crystal & symmetry & case & theory & maximum local spin moment [μ_B] \\
\hline
Mn1 Pt1 S1 Se3 & Pm & FM configuration & rev-vdW-DF2 & 2.776 \\
Au1 O3 Pr1 & R3̄c & - & hybrid DFT (HSE06) & 1.889 \\